First-principles data

formula	symmetry	functional	ρ [g/cm3]	E_compound − E_competing phases [meV per atom]	E_coh [eV/atom]
SrAgSb	No. 194	r²SCAN+rVV10	6.27	-96	3.51